First-principles data

compound, space group, system, theory, mean atomic volume [Å³ per atom]
ordered Cs1.5Rb0.5LiP, Pm, +3% uniaxial deformation along [100], DFT (PBEsol), 33.2